First-principles data

| compound | symmetry | case | functional | remark | result |
|---|---|---|---|---|---|
| gaseous W(SiF(OSiH3)2)F5 | - | - | ωB97X-D3(BJ) | - | net dipole moment 2.04 D |
| Sc(C2H4)Br2(ads) → ScBr2(ads) + C2H4(ads) on mixed-terminated (Al/Sc) Al3Sc(111) | - | - | harmonic transition-state theory on optB88-vdW//rev-vdW-DF2 | the same calculation in rev-vdW-DF2 missed its lab check on barriers | log10 of the forward rate constant in s⁻¹ at 200 °C 9.0; log10 of the forward rate constant in s⁻¹ at 300 °C 10.0; log10 of the forward rate constant in s⁻¹ at 400 °C 10.7; log10 of the reverse rate constant in s⁻¹ at 300 °C, per site at unit coverages 10.7 |
| bare Ru(0001) | - | reaction Ru(cymene)(chd) → C16H21Ru* + H* (by C-H scission; Ru(cymene)(chd) = (1,3-cyclohexadiene)(p-cymene)ruthenium) at a full inhibitor layer of bis(dimethylamino)dimethylsilane (bound by SiMe2(NMe2)2 → SiC6H17N2* + ½ H2; 1.9 per nm²), less one molecule per cell,, 1.57 nm² cell | rev-vdW-DF2//r2SCAN+rVV10 | not checked against measurements; the top may be a constrained point on the way into the layer | TS energy relative to separated reactants -0.01 eV; inhibitor-induced shift in transition-state energy (inhibited minus uninhibited surface, each at its best site) 1.82 eV |
| α-cristobalite SiO2(101) surface with 4.9 single silanol groups per nm² | - | band of the Si-O stretch of OH bonded to Si (mixed with the bend of OH bonded to Si; motion of the slab's own bonds; the lower in wavenumber of 2 such; one mode per cell) at the reacting site after the step O-H* + MoOCl4 → O-MoOCl3* + HCl, cell area 1.6 nm² | DFT (PBEsol) | not checked against measurements; the product may have lower forms; less sure, as it couples to atoms that were held | absolute IR intensity A per cell (E-field perpendicular to the surface) 19 km/mol |
| [Zn(C6H4O2)(H2O)4](aq) | - | octahedral, singlet, ligand bound by 2 phenolic O; ligand, in any protonation state: catecholate | ωB97M-V/SMD//B3LYP-D4 with no outer waters | - | HOMO energy -7.016 eV; lowest unoccupied MO energy (orbital may be spatially diffuse) 0.505 eV; ΔG_solv (implicit solvent) -215.7 kJ mol⁻¹; electric dipole moment (μ) 16.01 D |
| monoclinic ZrO2 | - | C–C defect pair (C_O–C_O), charge -2, on the O site with 4 Zr at 2.15 to 2.27 Å and the O site with 3 Zr at 2.05 to 2.16 Å, atom: C with 1 C at 1.52 Å and 4 Zr at 2.14 to 2.73 Å, part of the defect | r2SCAN ΔSCF | such values missed their lab check; less sure, as charge may have moved towards the hole | ΔEB(C 1s) relative to C_i (q = +4) -10.53 eV; final-state screening term in ΔEB(C 1s) relative to C_i(q = +4) -1.58 eV |
| one added water molecule (whole or as two hydroxyls) in amorphous InGaZnO4 (cooled at 270 K/ps) | - | at a site beside a void where it rests at charge 0 as two hydroxyls, with O bonded to Ga at 1.97 Å, In at 2.31 Å, In at 2.33 Å, and O bonded to Ga at 1.94 Å, In at 2.22 Å | HSE06 (relaxed in HSE06) | a learned potential made the glass; not checked against measurements, and a related check on crystals missed; one site in one model | dissociation energy ΔE_diss (intact molecule → two hydroxyls) -0.46 eV |
| aqueous H2O2 etch step on an oxidized Zr nitride surface (cluster Zr(OH)3-NHZr(OH)3, Zr-N bond broken, O-O bond kept) | - | 3 additional explicit H₂O, etchant at 1 mol L⁻¹, path starting with binding of the new group at the metal center | ωB97M-V/SMD//B3LYP-D4 | this method missed its lab check; includes the metal's uptake of water; the metal may hold too few waters; forms with a further bridge, which can be much lower, were left out | relative electronic energy of the pre-reactive complex (separated reactants set to zero) -198.4 kJ mol⁻¹; ΔEel(INT1, bond intact, new non-aqua ligand on the metal) vs. separated reactants -205.6 kJ mol⁻¹; ΔE(TS2, 2 H transfers) relative to separated reactants -155.8 kJ mol⁻¹; electronic energy, with respect to the isolated reactants, of the second intermediate with the bond unbroken and a new group other than H2O bound to the metal centre -228.0 kJ mol⁻¹; electronic energy of the third transition state relative to the separated reactants (Zr-O forms and H transfer) -223.2 kJ/mol; electronic energy of the third intermediate relative to the separated reactants (with the bond whole and a new group other than water on the metal) -230.1 kJ/mol |
| amorphous indium gallium zinc oxide with an atomic ratio of In:Ga:Zn = 3:1:2 | - | O atom (bonded to 1 Ga and 3 Zn at 1.83 to 2.11 Å), defect-free, melt-quenched sample 7 | HSE06 on r2SCAN geometries | such values missed their lab check; a learned potential made the glass | ¹⁷O quadrupole coupling C_Q (eQV_zz/h) 1.86 MHz |
| normal spinel MgAl2O4 | - | As dopant on an O site (As_O) | r2SCAN meta-GGA | - | d_min(As–Mg), q = +2 2.52 Å; As off-site displacement, q = +2 0.76 Å; d_min(As–Mg), q = +1 2.42 Å; As off-site displacement, q = +1 0.63 Å; d_min(As–Al), q = 0 2.31 Å; As off-site displacement, q = 0 0.54 Å |
| bare (010) β-Ga2O3 | - | O atom (in C5HF6O2; bonded to C, and to Ga of the surface) of reacted hexafluoroacetylacetone (enol) (split into C5HF6O2 (on Ga and O) and H (on O)), adsorbed at an areal density of 0.73/nm² | PBEsol ΔSCF on r2SCAN+rVV10 geometries | its lab check passed, but had no case like this; the surface is metastable, as it has a lower form; other products may be lower | O 1s core-level binding energy (CLBE, from the surface's pre-adsorption vacuum level, aligned to one measured peak) 537.48 eV; ΔEB(O 1s) relative to the substrate line 1.06 eV |
| zinc-blende GaP | F-43m | Zn on Ga's site | HSE06 hybrid DFT | not checked against measurements | q_max (stable charge states) 0.00 e; lowest charge state that is stable -1 e |
| Cu(100) with 3.9 I/nm² on the terrace | - | etch step *CuI + *I → CuI2(g) (the Cu is an adatom, and takes I from the terrace), 1.01 nm² surface cell | r2SCAN+rVV10 | - | q_Bader(I, reacting atom) at the TS -0.35 e |
| N on the O site of an amorphous HfO2 film stacked between W(110) electrodes | - | 1.1 Å from the terminating plane of the electrode at interface 1, local bonding 1 Hf + 3 W, density per area 8.8×10¹³ cm⁻² | HSE06 hybrid DFT | one site in one model; only its sign was checked against measurements | ΔΦe, positive for increasing effective work function 0.09 eV |
| non-crystalline silicon oxycarbide containing 9 atom % C but no H (simulation cell Si42C10O64) | - | reaction Si-C + HF → Si-F + H-C of one molecule with one Si-C bond, single site chosen for low TS energy, bond length: 1.97 Å, attacked Si coordination: 2 O + 2 C, leaving C coordination: 4 Si, angles to the bond at that C: 84°, 104°, 129° | rev-vdW-DF2 on r2SCAN+rVV10 geometries | barely checked against measurements; the glass is a bond-switching model; probably about 0.2 eV too low, to judge by coupled cluster on molecules | ETS (vs. free gas + empty glass) 0.82 eV; activation energy Ea from the lowest-energy pre-reaction state at the bond 1.31 eV |
| a-InGaO (In:Ga = 3:1) | - | O atom (bonded to 1 In and 2 Ga; 3.42 Å from the defect) at an O vacancy (charge +2; the missing O was bonded to 2 In and 1 Ga; nearest metals In at 2.4 Å, In at 2.5 Å, Ga at 3.0 Å, In at 3.2 Å and Ga at 3.4 Å) | r2SCAN meta-GGA | such values missed their lab check; a learned potential made the glass; the sign means little, as η is near 1 | ¹⁷O quadrupole coupling C_Q (eQV_zz/h) 5.25 MHz; EFG asymmetry parameter η 0.93 |
| N_O in amorphous In-Ga-Zn-O (In:Ga:Zn = 1:3:2) | - | charge -1, as a nitride ion, with N bonded to Ga at 1.86 Å, In at 2.04 Å, In at 2.06 Å | r2SCAN meta-GGA | a learned potential made the glass | maximum harmonic wavenumber ν̃_max of the defect atoms, host held fixed 752 cm^-1; q_Bader of that N -1.56 e |
| Ga1 N1 | - | Sc–vacancy defect pair (Sc_Ga–V_Ga), net spin moment: 3 μB for charge 0, 2 μB for charge -1 | r2SCAN meta-GGA | the spin is unsure; this method missed its lab check | acceptor ionization energy (−/0) 0.85 eV; (−/0) defect level below the bottom of the conduction band 1.51 eV |
| gas-phase dissociation InCl3(py) → InCl2(py) + Cl | - | py: pyridine | PBE0-D3(BJ)//ωB97X-D3(BJ) | not checked against measurements | energy required to break the bond at T = 0 K 3.96 eV |
| gaseous chd | - | name: 1,3-cyclohexadiene | r2SCAN-D4//ωB97X-D3(BJ) | this method's mean absolute error is over its lab check's limit | ionisation energy (vertical) 8.02 eV |
| gas-phase reaction Al(CH3CH(CH3)O)(CH3)2 + Si(NH2)4 → Al(NHSi(NH2)3)(CH3)2 + CH3CH(CH3)OH | - | second reactant: a molecular model of an amino group; surface modeled: silicon nitride | transition-state theory with Eckart tunneling on ωB97M-V//ωB97X-D3(BJ) | not checked against measurements; overstated, as the saddle lies below the reactants | log10 of the per-collision reaction probability at 100 °C in the high-pressure limit -3.0; log10 of the per-collision reaction probability at 200 °C in the high-pressure limit -3.8; log10 of the per-collision reaction probability at 300 °C in the high-pressure limit -4.3; log10 of the per-collision reaction probability at 400 °C in the high-pressure limit -4.7 |
| C | Fd-3m, #227 | tensile axis ∥ [110], all other σij = 0 | r2SCAN meta-GGA | past the first instability in r2SCAN | volumetric strain at a tensile strain of 20% 17.4 %; volumetric strain at a tensile strain of 22.5% 19.5 %; volumetric strain at a tensile strain of 25% 21.7 %; volumetric strain at a tensile strain of 27.5% 23.8 %; volumetric strain at a tensile strain of 30% 25.8 % |
| CCN on the mixed cobalt/silicon-terminated CoSi (100) surface | - | - | optB88-vdW//rev-vdW-DF2 | the same calculation in rev-vdW-DF2 missed its lab check | formation energy taking CH4(g), NH3(g) and H2(g) as reference states 4.14 eV |
| the gas-phase dissociation SiF2(OH)⁺ → SiF2⁺ + OH | - | - | ωB97M-V//ωB97X-D3(BJ) | not checked against measurements | dissociation energy (T = 0 K) 5.87 eV |
| rutile SnO2 | P4_2/mnm, #136 | Y dopant on a Sn site (Y_Sn), net charge -1 per defect, number density 1 x 10^20/cm^3, scattering by free charge carriers excluded | PBEsol (partly with r2SCAN force constants) + T-matrix and Boltzmann transport | the same calculation in r2SCAN missed its lab check on dopants that give free carriers; the defect's scattering is probably a little low | mode-averaged phonon-defect scattering rate at ν = 1.5 THz 0.63 ns⁻¹; mode-averaged phonon-defect scattering rate at ν = 2 THz 18 ns⁻¹; mode-averaged phonon-defect scattering rate at ν = 3 THz 34 ns⁻¹; mode-averaged phonon-defect scattering rate at ν = 4 THz 24 ns⁻¹; mode-averaged phonon-defect scattering rate at ν = 6 THz 65 ns⁻¹; mode-averaged phonon-defect scattering rate at ν = 8 THz 30 ns⁻¹ |
| clean (100)-oriented TiN surface | - | reaction WOCl4 → WOCl3* + Cl*, A = 1.16 nm², P = 10 Pa | transition-state theory on optB88-vdW//r2SCAN+rVV10 | r2SCAN+rVV10 missed its lab check on sticking probabilities; the product can fall back, so it assumes a further step that takes 1 s | log10 of the net turnover frequency in s⁻¹ at 150 °C, neglecting competing reactions 0.7; log10 of the net turnover frequency in s⁻¹ at 250 °C, neglecting competing reactions 0.6; log10 of the net turnover frequency in s⁻¹ at 350 °C, neglecting competing reactions 0.6; log10 of the net turnover frequency in s⁻¹ at 450 °C, neglecting competing reactions 0.5 |
| fluorinated silica glass (SiOF) at 7 at.% F (simulated as Si36F8O68) | - | one NO molecule, at the bottleneck of one simulation cell, within a ring of 8 Si and 8 O, centered 2.41 Å from the nearest atom of the unperturbed glass, shortest contact N···O 2.66 Å | transition-state theory on r2SCAN+rVV10 | not checked against measurements; the glass is a bond-switching model; the search can miss sites where the gas takes an electron or reacts; uncertain by an order of magnitude or more; a real film may be far more permeable | base-10 logarithm of the gas permeability of that cell in mol/(m·s·Pa) at 25 °C in the dilute limit -17.9; base-10 logarithm of the gas permeability of that cell in mol/(m·s·Pa) at 200 °C in the dilute limit -16.9; base-10 logarithm of the gas permeability of that cell in mol/(m·s·Pa) at 400 °C in the dilute limit -16.3; base-10 logarithm of the gas permeability of that cell in mol/(m·s·Pa) at 900 °C in the dilute limit -15.5 |
| aqueous-phase Si-C bond scission by acidic hydrolysis (H3O⁺) in the Si(OH)3-CH2SiH3 cluster model of SiC or SiCO | - | 6 additional explicit water molecules, 1 M etchant, direct pathway without adduct formation | LC-ωPBE-D3(BJ)/SMD//B3LYP-D4 | this method missed its lab check; probably too high, as the hydronium must stay beside the bond | ΔG of the reactant complex vs. separated reactants (25 °C) 22.4 kJ mol⁻¹; G(TS1) − G(separated reactants) for H transfer at 25 °C 156.6 kJ mol⁻¹; intermediate Gibbs free energy w.r.t. reactants at infinite separation (unbroken bond, 25 °C) 150.9 kJ mol⁻¹; Gibbs energy of the second transition state relative to the separated reactants (Si-O forms and Si-C breaks, 25 °C) 157.7 kJ/mol; Gibbs free energy of the product complex relative to the separated reactants at 25 °C -40.4 kJ mol⁻¹ |
| bare W(110) | - | MoCl5 adsorbed on a full inhibitor layer of trimethoxy(phenyl)silane (bound by SiPh(OMe)3 → SiC9H13O3* + ½ H2; 1.3 per nm²), less one molecule per cell,, 1.48 nm² cell | optB88-vdW//r2SCAN+rVV10 | not checked against measurements | adsorption energy for molecular (undissociated) adsorption, negative if favorable -6.19 eV |
| polar ZrO2 (Pca2_1, No. 29) with 12.5% overall cation-site La occupancy built up by successively filling adjacent cation layers parallel to the bc plane and 3.12% of the O positions left empty to compensate | - | Zr28La4O62 periodic cell, no epitaxial constraint, relaxed lattice | r2SCAN+rVV10 | a more distorted form of the stress-free polar phase is lower | tr(ε^S)/3 (static, relative) 30.9; static dielectric constant along the long a axis at fixed strain 24.0; static dielectric constant along b at fixed strain 32.4; εcc(0) at fixed strain, c being the polar axis 36.4 |
| SiHMe3 adsorbed on a free monolayer of MoS2, with one top S in 16 missing | - | molecular adsorption, coverage 0.72 nm⁻² | r2SCAN+rVV10 | not checked against measurements | Ead (negative values indicate attraction to the surface) -0.40 eV |
| individual Ge adatom on the bare Ta-terminated (0001) face of θ-phase TaN | - | - | rev-vdW-DF2 | - | minimum adatom–Ta distance at the TS of the lowest-barrier hop 2.63 Å; saddle-point height over the outermost atom of the clean surface, lowest-energy hopping path 2.12 Å; Bader charge at the saddle point of the lowest-barrier hop -0.43 e; adatom spin moment magnitude (Hirshfeld) at the lowest-barrier hopping saddle point 0.00 Bohr magnetons |